We ran r²SCAN+rVV10 on one Cu atom on substrate-free monolayer 1H-MoSe<sub>2</sub> with an isolated O_Se point defect in the top Se sublayer (remark: not checked against measurements; the path crosses beside the opening) and found that its top-to-bottom penetration barrier (E<sub>b</sub>) from the as-landed adsorbed state is 1.80 eV and its E<sub>b</sub>(bottom→top) through the sheet, referenced to the landing site is 1.80 eV.

When an isolated Li atom on suspended defect-free graphene, strained 6% biaxially in tension is calculated with HSE06+rVV10 on r²SCAN+rVV10 geometries (remark: not checked against measurements), the penetration barrier through the sheet from the landing site is 5.06 eV.

We ran rev-vdW-DF2 on r²SCAN+rVV10 geometries on single Ru atom on free-standing monolayer 1H-MoS<sub>2</sub> with a single Mo vacancy (remark: not checked against measurements; a trap on the path costs more to leave; leaving the opening costs more) and found that its penetration barrier through the sheet from the landing site is 0.18 eV.

When Cu on free-standing pristine 1L 1H-WSe<sub>2</sub> under +4% biaxial strain (tensile) is calculated with r²SCAN+rVV10 (remark: not checked against measurements), the penetration barrier through the sheet from the landing site is 0.98 eV.

We ran rev-vdW-DF2 on r²SCAN+rVV10 geometries on one Ca atom on free-standing graphene with a four-atom hole (one C and its three neighbours) whose 6 rim atoms each carry one H (remark: not checked against measurements; leaving the opening costs more) and found that its penetration barrier through the sheet from the landing site is 0.50 eV.

We ran HSE06+rVV10 on r²SCAN+rVV10 geometries on an Pd atom adsorbed on free-standing graphene containing a divacancy with 4 O-for-C substitutions around its edge (remark: not checked against measurements) and found that its penetration barrier through the sheet from the landing site is 2.52 eV.

We ran r²SCAN+rVV10 on one Li adatom on free-standing 1L 1H-MoS<sub>2</sub> with one substitutional Re (Re_Mo) (remark: not checked against measurements) and found that its penetration barrier through the sheet from the landing site is 3.28 eV.

When one Ni atom on free-standing pristine graphene, at 4% biaxial tension is calculated with HSE06+rVV10 on r²SCAN+rVV10 geometries (remark: not checked against measurements), the penetration barrier through the sheet from the landing site is 5.00 eV.